Computed values

| formula | space group | system | theory | remark | result |
|---|---|---|---|---|---|
| IGZO (InGaZnO₄) | P2/m | N-for-O substitution (N_O), cation-ordered structure, lowest-energy configuration for each charge state | DFT-HSE06 | not checked against measurements | formation energy relative to the unstrained crystal at -1.5% hydrostatic volume strain, charge -1, Fermi energy at the valence band edge 18 meV; formation energy relative to the unstrained crystal at +1.5% hydrostatic volume strain, charge -1, Fermi energy at the valence band edge -22 meV; change in defect formation energy at -2% biaxial strain in the (001) plane for charge state -1, with the Fermi level at the VBM 136 meV; change in defect formation energy at +2% biaxial strain in the (001) plane for charge state -1, with the Fermi level at the VBM -137 meV; ΔEf (q = -1, EF = E_VBM) at -1% strain under uniaxial stress along [100] 19 meV; ΔEf (q = -1, EF = E_VBM) at +1% strain under uniaxial stress along [100] -18 meV |
| α-cristobalite SiO2(101) with 4.9 single silanols per nm² | - | reaction O-SiMe3* + AlMe2(OiPr) → O-AlMe(OiPr)* + SiMe4 (inhibitor's displacement; following O-H* + SiMe3(NMe2) → O-SiMe3* + HNMe2; the grafted Si is bonded to one O of the surface), 1.63 nm² cell | rev-vdW-DF2//r2SCAN+rVV10 | not checked against measurements; a higher saddle may lie on the way | activation barrier relative to the adsorbed state 1.91 eV; ΔE‡ measured from the infinitely separated reactants 0.50 eV; reverse barrier from the adsorbed products 2.08 eV |
| amorphous HfO2 with 6.7 F per nm² | - | reaction Hf* + 4 F* + 3 HBr(g) → Hf vacancy + HfFBr3(g) + 3 HF(g) at a top Hf atom (originally bonded to 5 F and 1 O), 1.19 nm² cell | rev-vdW-DF2//r2SCAN+rVV10 | r2SCAN+rVV10 missed its lab check on which materials etch; one patch of a glass that a learned potential made; the surface is metastable, as it has a lower form | ΔE_overall per atom removed 4.06 eV |
| bare Ru(0001) | - | RuO4 adsorbed on a full inhibitor layer of N,N-dimethylaniline (bound by PhNMe2 → C8H10N* + ½ H2; 1.9 per nm²), less one molecule per cell,, 1.57 nm² cell | transition-state theory on rev-vdW-DF2//r2SCAN+rVV10 | not checked against measurements; with estimated vibrations | Arrhenius activation energy for molecular desorption (250 °C) 4.14 eV; decadic logarithm of the molecular desorption rate constant in s⁻¹ at 150 °C -31.6; decadic logarithm of the molecular desorption rate constant in s⁻¹ at 250 °C -22.2; decadic logarithm of the molecular desorption rate constant in s⁻¹ at 350 °C -15.8 |